Simulation summary

HSE06 run on calcium scandate in Pnma finished: calculated direct band gap = 5.22 eV
HSE06 run on Lu3GeV7WO24 in P1 finished: calculated direct band gap = 2.19 eV, density ρ = 6.03 g cm⁻³, energy relative to the most stable decomposition products = 68 meV atom⁻¹
HSE06 run on TlBiO3 in Pca21 finished: calculated direct band gap = 1.81 eV
HSE06 run on Y3BiO3 in Pm-3n finished: calculated direct band gap = 1.31 eV, calculated Eg (with SOC) = 0.83 eV